Simulation summary

LaPd3Se4 (space group Pm-3n), (211) surface; r2SCAN; work function: 4.88 eV
rhombohedral Ba₃Pd₂ (0001) surface (space group R-3); r2SCAN; work function: 2.05 eV
hexagonal Ni₂In (10-11) surface, no spin; PBEsol; work function: 4.41 eV
monoclinic TiAgAl (001) surface (space group P2/m); r2SCAN; work function: 4.16 eV